{"formula": "monoclinic InGaZnO4", "sg": "P2/m, #10", "case": "substitutional rhodium impurity at the gallium site, with its cations ordered, net spin 2 μB at charge 0 and 1 μB at charge -1", "xc": "DD-r2SCAN", "remark": "such values missed their lab check", "emission bandwidth at 0 K for hole capture by a center of charge -1 [eV]": 0.44}
{"formula": "CH2(ads) → CH(ads) + H(ads) on Ir(111) at an I precoverage of 5.8 nm⁻²", "case": "1.03 nm² cell", "xc": "harmonic transition-state theory on rev-vdW-DF2", "remark": "this method missed its lab check on clean surfaces' barriers; the saddle is mainly another motion than the bond's breaking", "log10 of the reverse rate constant in s⁻¹ at 300 °C, per site at unit coverages": 5.6}
{"formula": "the aqueous oxidation of the Si-H bond of Si-H at a corner of a ten-atom cage cut from silicon and capped with H, as on a (111) face (a cluster model of silicon) by peracetic acid", "case": "3 further explicit waters, etchant at 1 mol/L, one-step oxidation", "xc": "ωB97M-V/SMD//B3LYP-D4", "remark": "this method missed its lab check; B3LYP-D4 and ωB97M-V disagree, so the saddle may be misplaced; probably too high, as this functional overestimates saddles with a long O-O bond", "contribution of the gas-phase electronic energy to Δ‡G at T = 25 °C [kJ mol⁻¹]": 108.5, "continuum solvation contribution to ΔG‡ at 25 °C [kJ mol⁻¹]": -14.6, "ZPE contribution to ΔG‡ at 25 °C [kJ mol⁻¹]": -6.2, "thermal enthalpy contribution to the Gibbs free energy of activation at 25 °C [kJ mol⁻¹]": 3.7, "−TΔS‡ at 25 °C [kJ mol⁻¹]": 47.2}
{"formula": "aqueous cleavage of the Si-O bond of Si(CH(CH3)2)(OH)2-OSiH3 (a cluster model of a low-k film or a silane's monolayer) by HF2⁻", "case": "3 further explicit waters, etchant at 1 mol/L, associative path", "xc": "r2SCAN-D4/SMD//B3LYP-D4", "remark": "this method missed its lab check", "Gibbs free energy barrier at 25 °C (largest rise from the reactants or any preceding minimum) [kJ mol⁻¹]": 54.9, "log₁₀(k_TST/s⁻¹) per bond (25 °C, [etchant] = 1 M)": 3.2}
{"formula": "a shorted capacitor of polar (Pca21) Hf0.5Zr0.5O2 (001) between W(110) electrodes", "case": "8 cation planes thick, ordered alloy, bcc W strained to fit the film, abrupt single-domain model, polarization counted from cubic fluorite, with 1/2 F added for each outermost cation at its top interface, polarized away from the top interface, planes counted from the interface that the polarization points away from", "xc": "r2SCAN+rVV10", "remark": "not checked against measurements", "electronic density of states D(E_F) in cation layer 1 [per eV per cation]": 0.054, "electronic density of states D(E_F) in cation layer 2 [per eV per cation]": 0.0026, "electronic density of states D(E_F) in cation layer 3 [per eV per cation]": 0.00018, "electronic density of states D(E_F) in cation layer 4 [per eV per cation]": 1.5e-05, "electronic density of states D(E_F) in cation layer 5 [per eV per cation]": 4.9e-05, "electronic density of states D(E_F) in cation layer 6 [per eV per cation]": 0.00057}
{"formula": "non-crystalline In–Ga–Zn oxide with [In]:[Ga]:[Zn] = 2:2:1", "case": "In atom (neighbours O at 2.10, 2.14, 2.15 and 2.18 Å; H at 1.98 Å; nearest metal Ga at 3.21 Å; 1.98 Å from the defect) at interstitial H (charge -1; as H on metal; nearest metals In at 2.0 Å, Ga at 2.1 Å, In at 2.2 Å, Ga at 2.6 Å and Ga at 3.0 Å)", "xc": "r2SCAN ΔSCF", "remark": "not checked against measurements; a learned potential made the glass; usually not the lowest form at this charge; without the cell's charged background, about 0.2 eV higher per unit of positive charge", "In 3d core-level binding energy shift relative to the In average in the defect-free film [eV]": -0.17}
{"formula": "reaction cyclo[C(C(C)2)CCC(CH3)(O)CHCH]* → cyclo[C(CC)CCC(CH3)(O)CHCH]* + C* on Ru(10-11)", "xc": "RPBE//rev-vdW-DF2", "remark": "not checked against measurements", "reaction energy for separately adsorbed reactants and products [eV]": -0.70}
{"formula": "gas-phase reaction e + AsO(OH) → As(OH) + O⁺ + 2e", "xc": "r2SCAN-D4//ωB97X-D3(BJ)", "remark": "not checked against measurements", "thermodynamic threshold energy at 0 K [eV]": 19.30}